Calculated properties

crystal & space group & functional & density [g/cm³] & energy above competing phases [meV/atom] \\
\hline
triclinic La2CrO2I4 & P-1 & r2SCAN+U & 4.59 & 59 \\